Fe2Ni (I4/mmm), started as Fmmm
functional: PBE
formation enthalpy: -0.02 eV per atom